Simulation summary

Ti–N bond scission by HF(aq) in the TiF3-NH2 cluster model of an oxidized Ti nitride surface, pathway with the entering group first bound to the metal, at 1 M etchant with 3 more explicit waters by ωB97M-V/SMD//B3LYP-D4 (remark: this method missed its lab check; the metal has fewer neighbors than in many solids, so may react far more easily than its film; the metal may hold too few waters; ωB97M-V's barriers on metals are below measured ones) -> gas-phase electronic energy term in the Gibbs free energy barrier ΔG‡ at 25 °C 38.9 kJ mol⁻¹, continuum solvation component of the Gibbs free energy barrier at 25 °C 28.6 kJ mol⁻¹, zero-point correction to the Gibbs free energy barrier at 25 °C -2.9 kJ mol⁻¹, thermal enthalpy contribution to ΔG‡ at 25 °C -0.1 kJ mol⁻¹, entropy term (-TΔS) of the free energy barrier at 25 °C -0.9 kJ mol⁻¹
amorphous InGaZnO_x (In/Ga/Zn molar ratio 1/4/1), O vacancy holding one H (charge 0; as H on metal; the missing O was bonded to 2 Ga; nearest metals Ga at 1.7 Å, Ga at 2.1 Å, Ga at 2.7 Å, Zn at 2.8 Å and Zn at 3.1 Å) by r2SCAN meta-GGA (remark: not checked against measurements; a learned potential made the glass; it may ionize in a larger cell; this form is never the stable one in HSE06) -> root-mean-square width of the entire electron spin resonance spectrum arising from indium, gallium and hydrogen hyperfine interactions 70.8 mT, rms EPR linewidth ΔB_rms (whole pattern, In, Ga and H hyperfine structure, top-contributing nucleus left out) 36.2 mT, participation ratio P of the spin distribution (~170-atom cell, whole cell = 1) 0.053
amorphous In-Ga-Zn oxide (In:Ga:Zn = 5:1:6), O atom (bonded to 2 In and 1 Zn; 3.92 Å from the defect) at an O vacancy holding two H (charge 0; as one H on metal and a hydroxyl; the missing O was bonded to 2 In and 1 Ga; nearest metals Ga at 1.9 Å, In at 2.3 Å, In at 2.5 Å, Zn at 3.2 Å and Zn at 3.8 Å) by r2SCAN meta-GGA (remark: not checked against measurements; a learned potential made the glass; it may ionize in a larger cell; with the core hole its sign may differ) -> ΔE_B(O 1s, initial state) with respect to the pristine-film O average 0.09 eV, defect-induced initial-state shift in the O 1s binding energy of the same atom -0.16 eV
hydrogenation of hfac* by N2H4* to hfacH* and NH2NH* on Ir(100), Hhfac: hexafluoroacetylacetone (enol), hfac: hexafluoroacetylacetonate by harmonic transition-state theory on RPBE//rev-vdW-DF2 -> 200 °C forward rate constant per site at unit coverages, log10(k/s⁻¹) 7.4, 300 °C forward rate constant per site at unit coverages, log10(k/s⁻¹) 8.2, 400 °C forward rate constant per site at unit coverages, log10(k/s⁻¹) 8.9, log10 of the reverse reaction rate per site in s⁻¹ at unit coverages and 300 °C 8.1
the aqueous cleavage of the Si-H bond of SiH(NH2)2-H (a cluster model of hydrogen-rich nitride or polysilazane) by OH⁻, 3 further explicit waters, etchant at 1 mol/L, associative path by ωB97M-V/SMD//B3LYP-D4 (remark: this method missed its lab check; the change with temperature is unreliable) -> overall free-energy barrier ΔG‡ (80 °C, largest climb from the reactants or any earlier minimum) 69.9 kJ mol⁻¹, decadic logarithm of the Eyring–Polanyi rate per bond in s⁻¹ at 80 °C with etchant at 1 mol dm⁻³ 2.5
wurtzite GaN (#186), complex of a Li atom occupying a Ga lattice site and a Zn atom occupying a Ga lattice site (Li_Ga–Zn_Ga), spin-polarized, total moment 2 μB at charge state +1 and 1 μB at charge state 0 by HISS (remark: such values missed their lab check) -> vertical optical emission energy, conduction band to defect, charge +1 before capture 1.96 eV, Franck-Condon photoionization energy for hole release from charge +1 2.10 eV
Sb_2 on a bare (110)-oriented rutile TiO2 substrate, most stable cluster geometry obtained, surface reaction not included by HSE06+D3(BJ)//r2SCAN+rVV10 (remark: the same calculation in r2SCAN+rVV10 missed its lab check; depends on the slab's thickness) -> mean adsorption energy per atom relative to free atoms (positive = exothermic) 2.14 eV
an extra Ga atom in amorphous Ta4N, relaxed from the largest voids, mean over sites by r2SCAN meta-GGA (remark: not checked against measurements; a learned potential made the glass) -> heat of solution relative to bulk Ga -0.70 eV
amorphous InGaZnO_x (In/Ga/Zn molar ratio 1/1/4), O atom (bonded to 4 Zn; 3.41 Å from the defect) at an O vacancy (charge 0; the missing O was bonded to 1 In and 2 Zn; nearest metals Zn at 1.6 Å, Zn at 1.7 Å, In at 1.8 Å, Zn at 2.8 Å and In at 3.0 Å) by LAK on r2SCAN geometries (remark: such values missed their lab check; a learned potential made the glass) -> ¹⁷O NMR quadrupolar coupling parameter C_Q 1.81 MHz
amorphous InGaZnO_x (In/Ga/Zn molar ratio 2/1/2), Ga atom (bonded to 4 O; 3.56 Å from the defect) at an O vacancy holding one H (charge +1; as H on metal; the missing O was bonded to 1 In, 1 Ga and 1 Zn; nearest metals Ga at 1.9 Å, Zn at 2.2 Å, Zn at 2.7 Å, In at 3.0 Å and Ga at 3.7 Å) by LAK on r2SCAN geometries (remark: such values missed their lab check; a learned potential made the glass) -> ⁷¹Ga NMR quadrupolar coupling parameter C_Q 16.0 MHz
one H2 molecule on free-standing graphene with a four-atom hole (one C and its three neighbours), at the TS for diffusion through the layer by RPBE-D3(0) on r2SCAN+rVV10 geometries (remark: the spin state depends on the k-mesh) -> net spin magnetisation 0.57 Bohr magnetons
Au adatom on freestanding monolayer 2H-WSe2 under 2% biaxial tensile strain by HSE06 hybrid DFT (remark: such values missed their lab check) -> (0/+) donor level above the valence band 0.26 eV, donor ionization energy (0/+) 1.54 eV, defect level ε(+1/0) with respect to the vacuum level -5.30 eV
diffusion of the interstitial O along the coincidence interface of Al-terminated θ-CuAl2(001) with TiN(001), 1:4 surface unit cells, twist angle 0°, in-plane strain in TiN of 0.3% and 0.3% by RPBE (remark: the same calculation in r2SCAN missed its lab check; an idealized interface) -> migration barrier along [010] 1.84 eV, migration barrier along [-100] 1.84 eV, migration barrier along the easiest direction, referenced to bulk 0.77 eV, migration barrier in the easiest direction minus the bulk's, plus the segregation energy 0.51 eV
elementary step SiH3Cl* → SiH2Cl* + H* on NiSi2(111) (Si termination) with CO pre-adsorbed at 7.8 per nm², supercell area of 1.15 nm² by RPBE//rev-vdW-DF2 (remark: the surface itself rearranges; the layer rearranges into a lower form than its reference; an adsorbed state may be short-lived; the layer has a lower arrangement that the search missed; counts from the reactant's rearranged layer; the layer is metastable; the reactant is unbound in this method, so this means little) -> activation energy from the adsorbed reactant 1.37 eV
o-HfO2 (#29), complex of an Al atom occupying a Hf lattice site and a N atom occupying an O lattice site (Al_Hf–N_O), charge +1, spin 1/2, on the O site with 3 Hf at a mean 2.10 Å, about C1 symmetry, nucleus: Hf with 7 O at 2.09 to 2.29 Å, 3.12 Å from the atom with the most spin by PBEsol on HSE06 geometries (remark: the electron may be partly the host's own) -> Voronoi spin population of the atom 0.009 electrons
wurtzite AlN (P63mc), Sc on Al's site next to a vacancy of Al, charge -1, spin 1, about Cs symmetry, nucleus: Al with 4 N at 1.87 to 1.90 Å, 1.87 Å from the atom with the most spin, mean of 2 alike by DD-PBE0 on HSE06 geometries (remark: the isotropic part lacks core polarization) -> isotropic hyperfine parameter a for ²⁷Al -14.1 MHz, ²⁷Al anisotropic hyperfine constant b (A∥ = a + 2b) 0.57 MHz
clean Cr2O3(01-12), reaction Cr* + TiF4(g) → [1 Ti in Cr's place, with 1 F adsorbed]* + CrF3(g) at a top Cr atom (originally bonded to 5 O), 1.32 nm² supercell by rev-vdW-DF2//r2SCAN+rVV10 (remark: not checked against measurements) -> ΔE_rxn of the conversion 0.89 eV
MgZnO2 (Pmc21) with Si on 6.25% of the Mg sites (1.3×10²¹ cm⁻³), ordered alloy, periodic array of neutral dopants, at the undoped r2SCAN lattice, no spin-orbit coupling by LAK on r2SCAN geometries (remark: not checked against measurements) -> valence-band shift ΔE_v relative to the undoped crystal, aligned at the host cores -0.064 eV, remaining spectral weight at the top of the valence band 87 %, projection of the VBM state onto Si 0.1 %, host-core-aligned shift of the conduction band minimum (CBM) with doping -0.177 eV, CBM spectral weight 96 %, fraction of the conduction band edge state on silicon 1.3 %
(CH3)2NNH2(ads) on F-precovered Rh(111) with an F areal density of 9.9 × 10^14 cm⁻², supercell area of 1.01 nm² by RPBE//rev-vdW-DF2 (remark: the same calculation in rev-vdW-DF2 missed its lab check on clean surfaces) -> ΔE_ads (negative for stable adsorption) -1.87 eV, adsorption energy difference from the bare surface (positive if weaker) -1.51 eV
wurtzite ZnO, clean (10-10) surface, ordered monolayer of the sulfonic acid C10H5F17O3S (R-SO3H → RSO3* + H*, R = 1H,1H,2H,2H-perfluorodecyl, H* on a surface anion), 1-molecule cell, 2.98 molecules/nm² by rev-vdW-DF2 -> N_gauche in the tails 0 per cell, average number of molecule–surface bonds 2 per molecule, average O(molecule)–Zn(surface) bond distance 2.02 angstrom
Al vacancy near the interface of SiO2 on the polar faces of Al0.25Ga0.75N, 3.9 Å into the Al0.25Ga0.75N from interface 2, the N face, (000-1), of Al0.25Ga0.75N against SiO2, at a site bonded to 4 N, Fermi level at the VBM of Al0.25Ga0.75N, against fcc Al by HISS (remark: one site in one model; not converged with the cell's size; an unsure charge correction; a hybrid's energy for a metal is a doubtful reference; not checked against measurements) -> ΔE_f, charge state -3 16.55 eV
reaction Ru(EtCp)(dmpd)* → Ru(EtCp)* + dmpd* on Ru(0001) precovered with 7.5 NH per nm², 1.59 nm² cell, dmpd: 2,4-dimethylpentadienyl by rev-vdW-DF2 (remark: this method missed its lab check on clean surfaces' barriers; the layer has a lower arrangement that the search missed; DFT didn't follow the whole path) -> activation energy from the adsorbed reactant 1.85 eV, TS energy vs. gas-phase reactant 1.02 eV
SiCl4 adsorbed on the mixed nickel/silicon-terminated (111) face of NiSi already covered with 2.6 PF3 species per square nanometer, supercell area of 1.16 nm² by r2SCAN+rVV10//rev-vdW-DF2 (remark: the same calculation in rev-vdW-DF2 missed its lab check on clean surfaces) -> ΔE_ads (negative for stable adsorption) -0.44 eV, adsorption energy difference from the bare surface (positive if weaker) 0.00 eV
Mg3CdTe4 (P-43m), Ru on Cd's site, an ordered alloy by DD-RSH-CAM (remark: spin-orbit coupling matters here, and is left out; less sure for a partly filled d or f shell) -> (0/+) donor level above the valence band 0.60 eV, donor ionization energy (0/+) 2.76 eV, acceptor ionization energy (−/0) 2.11 eV, (−/0) acceptor level below the conduction band 1.24 eV
monoclinic ZrO2, complex of an Al atom occupying a Zr lattice site and a Sc atom occupying a Zr lattice site (Al_Zr–Sc_Zr), charge -1, spin 1/2, about C1 symmetry, nucleus: Zr with 7 O at 2.05 to 2.31 Å, 2.31 Å from the atom with the most spin by r2SCAN on HSE06 geometries (remark: this charge is never the stable one) -> ⁹¹Zr quadrupole coupling constant C_Q -39.8 MHz, Voronoi spin population of the atom -0.013 electrons
α-cristobalite SiO2(101) with a single-silanol density of 4.9 nm⁻², reaction O-BBr2* + H2O → O-BBr(OH)* + HBr (co-reactant's ligand exchange; following O-H* + BBr3 → O-BBr2* + HBr; the grafted B is bonded to one O of the surface), cell area 1.63 nm² by HSE06-D3(BJ)//r2SCAN+rVV10 -> slab ε_LUMO referenced to the vacuum level (after the step, any evolved gas removed) -1.29 eV
cubic BN (F-43m) with Si on 6.25% of the B sites (5.3×10²¹ cm⁻³), periodic array of neutral dopants, at the undoped r2SCAN lattice, no spin-orbit coupling by r2SCAN meta-GGA (remark: the same calculation in HSE06 missed its lab check) -> electron optical mass 0.466 m₀, bare free-carrier plasmon energy 3.96 eV
BSG (Si30B8O72, B:Si = 4:15), reaction B-O + H2 → B-H + H-O of one molecule with one B-O bond, attack on B in one BO3 unit, breaking a representative 1.36 Å bond to the O that bridges 1 B and 1 Si at 125° by PBE0-D3(BJ) on r2SCAN+rVV10 geometries (remark: not checked against measurements; the glass is a bond-switching model) -> pre-reactive complex energy relative to the separated reactants (free molecule and empty glass) -0.14 eV
platinum silicide (PtSi) (#62), cleavage on the (100) plane, MnP structure, setting with c > a > b, interlayer spacing 0.81 Å at the cut, Si termination on both surfaces by r2SCAN meta-GGA (remark: not checked against measurements; in r2SCAN the structure is unstable, or nearly so, even before it's strained; another cut of this plane is weaker) -> peak tensile stress in unrelaxed cleavage 27.3 GPa, critical opening δ_c at peak cohesive stress 0.55 angstrom
hafnium carbide (HfC) (#225), Au atom occupying a C lattice site (Au_C) by PBEsol on r2SCAN geometries (remark: not checked against measurements) -> heat of solution of gold (references: bulk Au, diamond-phase carbon) 4.45 eV
F-modified Al(111) (7.3 F nm⁻² added to the bare surface), recoil ejection of AlF from the surface, whole AlF group kicked along the outward surface normal, 3 Al–F bonds to the surface, group's Al atom 1.58 Å below the topmost atom, 0.83 nm² cell, 0 K by PBEsol on r2SCAN geometries (remark: the same calculation in r2SCAN missed its lab check on differences between elements' cohesive energies) -> ΔE for removal of neutral AlF to infinity (all atoms frozen) 6.36 eV
cleavage of fluorine from surface-bound SiF2CH3, with SiFCH3 and F both staying adsorbed, on tetragonal WSi2(112) terminated by silicon by optB88-vdW//rev-vdW-DF2 (remark: the same calculation in rev-vdW-DF2 missed its lab check; the surface itself rearranges; the barrier may be far too high, as the top wasn't joined to the reactant; no saddle, as the path falls straight to the products) -> energy of the highest point on the proposed path relative to the adsorbed reactant 0.45 eV